compound; symmetry; case; method; Pt Bader charge [e]; local magnetic moment on Pt [μB]; relaxation volume [Å³]; closest Pt-N contact [Å]; closest Pt-Hf contact [Å]
HfN; #225; point defect Pt_Hf; r²SCAN; -0.17; 0.0; 6.3; 2.06; 2.57